Calculated properties

## Sr₂In₇Si [P4̄m2, #115]
DFT-r2SCAN results
optical absorption per unit volume of a small spherical particle in water between 400 and 700 nm: 11 μm²/μm³
optical absorption per unit volume of a small spherical particle in water between 700 and 1350 nm: 4.3 μm²/μm³

## SrMgRhZn [R3m, #160]
DFT-r2SCAN results
optical absorption per unit volume of a small spherical particle in water between 400 and 700 nm: 22 μm²/μm³
optical absorption per unit volume of a small spherical particle in water between 700 and 1350 nm: 7.3 μm²/μm³

## PbGaTeO₆ [P3̄1c, #163]
DFT-r2SCAN results
optical absorption per unit volume of a small spherical particle in water between 400 and 700 nm: 12 μm²/μm³
optical absorption per unit volume of a small spherical particle in water between 700 and 1350 nm: 9.6 μm²/μm³

## LaYPd5Ge2 [P4/mmm]
DFT-r2SCAN results
optical absorption per unit volume of a small spherical particle in water between 400 and 700 nm: 19 μm²/μm³
optical absorption per unit volume of a small spherical particle in water between 700 and 1350 nm: 4.8 μm²/μm³

## Y₃Pt₅Si [Imma, #74]
DFT-r2SCAN results
optical absorption per unit volume of a small spherical particle in water between 400 and 700 nm: 18 μm²/μm³
optical absorption per unit volume of a small spherical particle in water between 700 and 1350 nm: 5.9 μm²/μm³

## GaTh4Se3 [Pm-3m]
r2SCAN+rVV10 results
optical absorption per unit volume of a small spherical particle in water between 400 and 700 nm: 26 μm²/μm³
optical absorption per unit volume of a small spherical particle in water between 700 and 1350 nm: 8.1 μm²/μm³

## Zr3Ru2Si4 [C2/m]
DFT-r2SCAN results
optical absorption per unit volume of a small spherical particle in water between 400 and 700 nm: 13 μm²/μm³
optical absorption per unit volume of a small spherical particle in water between 700 and 1350 nm: 5.1 μm²/μm³

## Nb3W4Cr [P4/mmm]
DFT-r2SCAN results
optical absorption per unit volume of a small spherical particle in water between 400 and 700 nm: 11 μm²/μm³
optical absorption per unit volume of a small spherical particle in water between 700 and 1350 nm: 3.9 μm²/μm³